{"compound": "SiMe2(NMe2)2 adsorbed on fluorinated monoclinic HfO2(001), with 7.6 bridging F per nm²", "system": "molecularly adsorbed at 0.95 per nm²", "method": "r²SCAN+rVV10", "remark": "one of several forms of this termination; the surface is metastable, as it has a lower form", "adsorption-induced deformation energy of the surface [eV]": 0.44, "adsorbate deformation energy [eV]": 0.52, "ΔE_int of the deformed adsorbate and slab [eV]": -2.31, "dispersion component of the adsorption energy from the nonlocal correlation functional [eV]": -0.71}
{"compound": "bis(1-dimethylamino-2-methyl-2-propoxo)nickel adsorbed on α-cristobalite SiO2(101) with 4.9 single silanols per nm²", "system": "molecularly adsorbed at 0.61 per nm²", "method": "r²SCAN+rVV10", "adsorption-induced deformation energy of the surface [eV]": 0.61, "adsorbate deformation energy [eV]": 0.17, "ΔE_int of the deformed adsorbate and slab [eV]": -2.59, "dispersion component of the adsorption energy from the nonlocal correlation functional [eV]": -0.64}
{"compound": "CoCp(CO)2 adsorbed on AlN(0001), with NH2 on three in four of the top Al atoms and NH3 on the rest", "system": "coverage 1.00 per nm², intact", "method": "r²SCAN+rVV10", "remark": "the slab has an unscreened polarization field", "adsorption-induced deformation energy of the surface [eV]": 0.02, "adsorbate deformation energy [eV]": 0.00, "ΔE_int of the deformed adsorbate and slab [eV]": -0.62, "dispersion component of the adsorption energy from the nonlocal correlation functional [eV]": -0.38}
{"compound": "GaCl₃ adsorbate on non-crystalline Al₂O₃ with an areal density of 7.2 OH groups per nm²", "system": "molecularly adsorbed at 0.90 per nm²", "method": "r²SCAN+rVV10", "remark": "one small patch, and a learned potential made the glass; the surface is metastable, as it has a lower form; a bond of the surface opens", "adsorption-induced deformation energy of the surface [eV]": 0.35, "adsorbate deformation energy [eV]": 0.45, "ΔE_int of the deformed adsorbate and slab [eV]": -3.05, "dispersion component of the adsorption energy from the nonlocal correlation functional [eV]": -0.35, "adsorption-induced change in zero-point energy [eV]": 0.03, "highest harmonic ν̃ of the adsorbate [1/cm]": 421}
{"compound": "NMe3 adsorbed on Si0.5Ge0.5(100)-(2×1), with one H on each dimer atom", "system": "molecularly adsorbed at 0.82 per nm²", "method": "r²SCAN+rVV10", "remark": "one random arrangement of the alloy", "adsorption-induced deformation energy of the surface [eV]": 0.01, "adsorbate deformation energy [eV]": 0.00, "ΔE_int of the deformed adsorbate and slab [eV]": -0.30, "dispersion component of the adsorption energy from the nonlocal correlation functional [eV]": -0.19}
{"compound": "Pt(MeCp)Me3 adsorbed on bare CoSi2(111), ending in a Si-Co-Si trilayer", "system": "molecularly adsorbed at 0.91 per nm²", "method": "r²SCAN+rVV10", "adsorption-induced deformation energy of the surface [eV]": 0.06, "adsorbate deformation energy [eV]": 0.35, "ΔE_int of the deformed adsorbate and slab [eV]": -1.27, "dispersion component of the adsorption energy from the nonlocal correlation functional [eV]": -0.55}
{"compound": "SiMe4 adsorbed on TiN(111), with a full layer of O in the places of the next N", "system": "molecularly adsorbed at 1.08 per nm²", "method": "r²SCAN+rVV10", "remark": "an idealized termination", "adsorption-induced deformation energy of the surface [eV]": 0.00, "adsorbate deformation energy [eV]": 0.00, "ΔE_int of the deformed adsorbate and slab [eV]": -0.36, "dispersion component of the adsorption energy from the nonlocal correlation functional [eV]": -0.31}
{"compound": "HfI₄ adsorbed on Ru(0001) bearing a monolayer H overlayer in fcc hollows", "system": "molecularly adsorbed at 0.99 per nm²", "method": "r²SCAN+rVV10", "adsorption-induced deformation energy of the surface [eV]": 0.00, "adsorbate deformation energy [eV]": 0.00, "ΔE_int of the deformed adsorbate and slab [eV]": -0.71, "dispersion component of the adsorption energy from the nonlocal correlation functional [eV]": -0.58, "adsorption-induced change in zero-point energy [eV]": 0.00, "highest harmonic ν̃ of the adsorbate [1/cm]": 218}
{"compound": "N₂ on O-precovered W(110) (half monolayer, threefold hollows, 2×1 periodicity)", "system": "molecularly adsorbed at 0.88 per nm²", "method": "r²SCAN+rVV10", "adsorption-induced deformation energy of the surface [eV]": 0.22, "adsorbate deformation energy [eV]": 0.02, "ΔE_int of the deformed adsorbate and slab [eV]": -0.61, "dispersion component of the adsorption energy from the nonlocal correlation functional [eV]": -0.18, "adsorption-induced change in zero-point energy [eV]": 0.06, "highest harmonic ν̃ of the adsorbate [1/cm]": 2203}
{"compound": "PH₃ adsorbed on the clean Ir(111) surface", "system": "molecularly adsorbed at 0.98 per nm²", "method": "r²SCAN+rVV10", "remark": "at best metastable, as a reacted form is lower in r2SCAN+rVV10", "adsorption-induced deformation energy of the surface [eV]": 0.15, "adsorbate deformation energy [eV]": 0.08, "ΔE_int of the deformed adsorbate and slab [eV]": -2.33, "dispersion component of the adsorption energy from the nonlocal correlation functional [eV]": -0.26, "adsorption-induced change in zero-point energy [eV]": 0.11, "highest harmonic ν̃ of the adsorbate [1/cm]": 2427}
{"compound": "PCl3 adsorbed on Si(100)-(2×1), with one OH and one H on each dimer, and every OH on the same side of the row", "system": "coverage 0.85 per nm², intact", "method": "r²SCAN+rVV10", "remark": "at best metastable, as a reacted form is lower in r2SCAN+rVV10", "adsorption-induced deformation energy of the surface [eV]": 0.02, "adsorbate deformation energy [eV]": 0.01, "ΔE_int of the deformed adsorbate and slab [eV]": -0.48, "dispersion component of the adsorption energy from the nonlocal correlation functional [eV]": -0.26, "adsorption-induced change in zero-point energy [eV]": 0.02, "highest harmonic ν̃ of the adsorbate [1/cm]": 491}
{"compound": "HCl adsorbate on non-crystalline InGaZnO₄ with an areal density of 6.9 OH groups per nm²", "system": "molecularly adsorbed at 0.86 per nm²", "method": "r²SCAN+rVV10", "remark": "one small patch, and a learned potential made the glass; the surface is metastable, as it has a lower form; at best metastable, as a reacted form is lower in r2SCAN+rVV10", "adsorption-induced deformation energy of the surface [eV]": 0.01, "adsorbate deformation energy [eV]": 0.00, "ΔE_int of the deformed adsorbate and slab [eV]": -0.29, "dispersion component of the adsorption energy from the nonlocal correlation functional [eV]": -0.13, "adsorption-induced change in zero-point energy [eV]": 0.03, "highest harmonic ν̃ of the adsorbate [1/cm]": 2931}
{"compound": "H₂ on hydroxyl-covered rutile SnO₂ (110) with μ1-OH and bridging OH densities of 4.7 and 4.7 nm⁻², respectively", "system": "molecularly adsorbed at 0.78 per nm²", "method": "r²SCAN+rVV10", "adsorption-induced deformation energy of the surface [eV]": 0.00, "adsorbate deformation energy [eV]": 0.00, "ΔE_int of the deformed adsorbate and slab [eV]": -0.07, "dispersion component of the adsorption energy from the nonlocal correlation functional [eV]": -0.05, "adsorption-induced change in zero-point energy [eV]": 0.05, "highest harmonic ν̃ of the adsorbate [1/cm]": 4382}
{"compound": "CoCp2 adsorbed on hydroxylated monoclinic ZrO2(-111), with 4.5 bridging OH per nm²", "system": "molecularly adsorbed at 0.75 per nm²", "method": "r²SCAN+rVV10", "adsorption-induced deformation energy of the surface [eV]": 0.09, "adsorbate deformation energy [eV]": 0.03, "ΔE_int of the deformed adsorbate and slab [eV]": -1.06, "dispersion component of the adsorption energy from the nonlocal correlation functional [eV]": -0.48}
{"compound": "HI adsorbed on clean cubic TaN(100) (distorted)", "system": "molecularly adsorbed at 0.65 per nm²", "method": "r²SCAN+rVV10", "remark": "the thin slab distorts; the surface is metastable, as it has a lower form; at best metastable, as a reacted form is lower in r2SCAN+rVV10", "adsorption-induced deformation energy of the surface [eV]": 0.05, "adsorbate deformation energy [eV]": 0.01, "ΔE_int of the deformed adsorbate and slab [eV]": -0.62, "dispersion component of the adsorption energy from the nonlocal correlation functional [eV]": -0.25, "adsorption-induced change in zero-point energy [eV]": 0.02, "highest harmonic ν̃ of the adsorbate [1/cm]": 2068}
{"compound": "aniline adsorbed on hydroxylated bixbyite In2O3(111), with 3.4 bridging OH per nm²", "system": "molecularly adsorbed at 0.56 per nm²", "method": "r²SCAN+rVV10", "remark": "a bond of the surface opens", "adsorption-induced deformation energy of the surface [eV]": 0.67, "adsorbate deformation energy [eV]": 0.07, "ΔE_int of the deformed adsorbate and slab [eV]": -2.40, "dispersion component of the adsorption energy from the nonlocal correlation functional [eV]": -0.57}